formula  space group  system  method  work of adhesion W_ad on Pd(001) (r2SCAN) [J m⁻²]
ZnCo2O4  Fd-3m  partner: Pd(001)  r2SCAN  1.68